Q: What does transition-state theory on rev-vdW-DF2//r²SCAN+rVV10 (no better than guessing on published processes) give for the initial uptake of tricarbonyl(trimethylenemethane)ruthenium after the inhibitor trimethoxy(propyl)silane (100 Pa; a full layer wherever it stays) on bare TiN(100) versus amorphous SiO2 with 4.1 OH per nm² (precursor at 10 Pa) (remark: this method missed its lab check on sticking probabilities; first steps on ideal surfaces, not a film's selectivity; one patch of a glass that a learned potential made; the limits are for a further step that takes 1 s or no time; the reference surface relaxed to a lower form; the slab has a lower form; this approach missed its lab check on selectivity)?
A: The lower limit of lg(r_TiN(100)/r_SiO₂) at 150 °C is 2.6, the lower limit of lg(r_TiN(100)/r_SiO₂) at 250 °C is -0.4, the lower limit of lg(r_TiN(100)/r_SiO₂) at 350 °C is -2.2, the upper limit of lg(R_TiN(100)/R_SiO₂) at T = 150 °C is 7.3, the upper limit of lg(R_TiN(100)/R_SiO₂) at T = 250 °C is 7.9 and the upper limit of lg(R_TiN(100)/R_SiO₂) at T = 350 °C is 8.5.